First-principles data

At the rev-vdW-DF2 level, the reaction Al(N(CH3)2)2(CH3O)* → Al(N(CH3)2)2* + CH3O* on Al-terminated D023-ZrAl3(110) shows a dTS(Al-O), breaking bond of 2.87 Å, a TS imaginary mode frequency with a frozen slab (absolute value) of 141 1/cm, a net Bader charge of the adsorbate at the transition state of -1.56 e and a ZPE correction to the forward barrier of -0.05 eV.

At the rev-vdW-DF2 level, the reaction Al(N(CH3)2)(hfac)* → Al(N(CH3)2)* + hfac* on Al/Cu-terminated θ-CuAl2(101) (hfac: hexafluoroacetylacetonate) (remark: the surface itself rearranges; a much lower path may exist; DFT didn't follow the whole path) shows a dTS(Al-O), breaking bond of 2.43 Å, a TS imaginary mode frequency with a frozen slab (absolute value) of 101 1/cm, a net Bader charge of the adsorbate at the transition state of -1.99 e and a ZPE correction to the forward barrier of -0.08 eV.